trigonal ReWS2Se2 in P3m1 by WC => net magnetization 0.0 μB/atom
monoclinic platinum diphosphide (PtP2) in C2/c by SevenNet-l3i5 (machine-learned potential) => bulk modulus B0 95 GPa
hexagonal Ru3LaGeSi in P63/mmc by SevenNet-l3i5 (machine-learned potential) => bulk modulus B0 183 GPa
CoAgCu in P3m1 by DFT (PBE) (remark: not the ground state; doubtful: it includes the strain energy of another functional's geometry) => E_form 0.3 eV per atom
orthorhombic SiGe in Pmma by GFN1-xTB (tight binding) => mean atomic volume 23 Å³ per atom
tetragonal titanium oxydifluoride (TiOF2) in P4/mmm, at a pressure of 3 GPa by GW (G₀W₀@LDA) => calculated smallest valence-to-conduction band gap at the same k-point 4.254 eV
tetragonal Al2AsSb in P-4m2 by HSE06 hybrid DFT => calculated band gap 1.4 eV
cubic bismuth (Bi) in Fm-3m by DFT (PBE) => DOS near EF (about ±0.2 eV) 0.747 states/eV per atom, average Fermi velocity 12.26 10⁵ m/s, c11 49.18 GPa, c12 51.20 GPa, c44 8.62 GPa
tetragonal lithium indium oxide, biaxially strained by +1.2% in the (001) plane by PET-MAD-S 1.6 (machine-learned potential) => mean atomic volume 11 Å³ per atom
trigonal Cr3CuLuO8 in P3m1 by PBE+U => largest single-site spin moment (m_max) 2.660 μ_B
zinc-blende GaSb in F-43m by DFT (PBE) => mean atomic volume 31 Å³ per atom
monoclinic Mg4GeSiO8 in C2/m by r2SCAN meta-GGA (remark: doubtful) => hole eff. mass (directional harmonic avg.) 3.263 mₑ
monoclinic VNbTa2O10 in Pm, biaxially strained by -0.8% in the (001) plane by DFT (PBE) (remark: doubtful) => me* 1.76 mₑ
rhombohedral NbY in R-3m by LAK => DOS near EF (about ±0.2 eV) 1.166 states/eV per atom, average Fermi velocity 4.390 10⁵ m/s, E − E(Cm) 202.1 meV/atom
Pb3ZrF10 in Pmmm by DFT (PBE) => crystal density 7.342 g/cm^3, average nearest-neighbor distance 2.359 Å, lattice parameter along the a axis 3.842 Å, lattice constant b 6.910 Å, c 7.691 Å, Zr-site bond length averaged over the 4 nearest neighbours 2.083 Å
orthorhombic Zn3SSe2 in Cmc21, biaxially strained by -4.5% in the (100) plane by GLLB-SC => me* 0.15 mₑ
2H-cuprous aluminate in P63/mmc, uniaxial strain ε = -4.5% along [0001] by DFT (PBEsol) => calculated smallest valence-to-conduction band gap at the same k-point 2.544 eV
orthorhombic Ti5Hf3Si8 in Pmm2, at a pressure of 10 GPa by DFT-LDA => calculated band gap 0.0 eV
orthorhombic zirconium orthosilicate (ZrSiO4) in Pnc2, cell parameters taken from ZrTiO4 by DFT-LDA => me* 1.14 mₑ
SnZrTe4, two-dimensional crystal by DFT-LDA => DOS near EF (about ±0.2 eV) 0.345 states/eV per atom
W3MoSe8 in Pmm2, +1.6% uniaxial strain along [100] by SCAN (remark: doubtful) => me* 0.75 mₑ
tetragonal SnHfSi2O8 in I-4m2 by r2SCAN meta-GGA => hole eff. mass (directional harmonic avg.) 2.332 mₑ
tetragonal CuAgH2O2 in P-4m2 by DFT (PBE) => crystal density 5.481 g/cm^3, average nearest-neighbor distance 1.432 Å, lattice parameter along the a axis 4.580 Å, c 2.967 Å, Ag-site bond length averaged over the 4 nearest neighbours 2.328 Å
cubic BiCoZr in F-43m, uniaxial strain ε = -0.5% along [001] by DFT (PBE) (remark: without LO-TO splitting) => highest phonon wavenumber at q = 0 (without LO–TO splitting) 209 cm^-1